Simulation summary

S2Se2SnZr (#81), (110) in-plane biaxial strain of +1.6% / r2SCAN / average volume per atom 31.9 Å³ per atom
BaGeNa2SSe3 (#8), (001) in-plane biaxial strain of +1% / r2SCAN / electron effective mass 0.50 m₀